1. Ni3B in I-4: HSE theoretical electronic band gap 0.00 eV; vs experiment: Ni3B (Pnma): band gap = 0 eV (a metal, no gap)
2. PdCuGaO4 in #74, neutral Ga on the Cu site, 28-site supercell: GGA-PBEsol theoretical energy of the lowest unoccupied state relative to the highest occupied state 0.000 eV
3. MnRhAsO in P4/nmm, Cl substituting for O, 1 in 8: r²SCAN electronic DOS in a window of about ±0.4 eV centered on the Fermi energy 0.176 states/eV per atom, net spin magnetisation per cell 0.097 μB, largest local magnetic moment (spin contribution) 4.083 μB
4. LaNiAl in #14, Ga atom occupying an Al lattice site, 1 out of 8: optPBE-vdW energy of substitution -0.13 eV